Co2MnAl [P4/mmm] was studied in r²SCAN, where its minimum optical phonon frequency ω_min at the Γ point (imaginary modes negative) equals 187.0 cm^-1.

Within HSE06, LiLuPtSn intermetallic [F4̄3m, No. 216] is found to have a minimum optical phonon frequency ω_min at the Γ point (imaginary modes negative) of 121.7 cm^-1.